Simulation summary

low-density amorphous structure of InGaZnO4 at 5.24 grams per cubic centimetre, Ga atom (neighbours O at 1.86, 1.89 and 1.91 Å; H at 1.63 Å; nearest metal Zn at 2.69 Å; 1.63 Å from the defect) at an O vacancy holding one H (charge -1; as H on metal; the missing O was bonded to 1 In, 1 Ga and 1 Zn; nearest metals In at 1.5 Å, Ga at 1.7 Å, Zn at 1.9 Å, Zn at 3.4 Å and Zn at 3.4 Å) by r2SCAN ΔSCF (remark: not checked against measurements; a learned potential made the glass; metals trap two of the electrons, and in HSE06 such forms are almost never as stable as charge +1; without the cell's charged background, about 0.2 eV higher per unit of positive charge) → core-electron binding energy shift ΔCEBE of Ga 2p from the Ga mean in the defect-free film -0.04 eV
Ga2O3 with an amorphous structure, Ga atom (with a share of the trapped electrons; neighbours O at 1.91, 2.03, 2.05 and 2.11 Å; nearest metal Ga at 2.41 Å; 4.09 Å from the defect) at interstitial H (charge -1; as a hydroxyl; nearest metals Ga at 2.5 Å, Ga at 2.6 Å, Ga at 2.6 Å, Ga at 2.7 Å and Ga at 3.0 Å) by LAK ΔSCF on r2SCAN geometries (remark: not checked against measurements; a learned potential made the glass; metals trap two of the electrons, and in HSE06 such forms are almost never as stable as charge +1; without the cell's charged background, about 0.2 eV higher per unit of positive charge) → core-electron binding energy shift ΔCEBE of Ga 2p from the Ga mean in the defect-free film -0.43 eV